Computed values

r²SCAN run on MgCuAl (space group Imma) finished: Re ε_r at 633 nm wavelength = -20, ε_2 at 633 nm = 33
r²SCAN run on La3Zn2Sn (space group P-3m1) finished: N(E_F) including spin-orbit coupling = 0.86 per eV per atom
r²SCAN run on La3BiO4Se3 (space group Amm2) finished: ΔE_hull = 25 meV atom⁻¹, cohesion energy = 5.56 eV atom⁻¹, mass per unit volume = 6.71 g cm⁻³, formation energy per atom including spin-orbit coupling = -2.519 eV atom⁻¹
r²SCAN run on MgZn2O3 (space group Cc) finished: stiffness matrix element C44 = 37.7 GPa, stiffness matrix element C55 = 38.2 GPa, stiffness matrix element C66 = 55.2 GPa, stiffness matrix element C15 = 23.9 GPa, stiffness matrix element C25 = -24.8 GPa, stiffness matrix element C35 = -0.8 GPa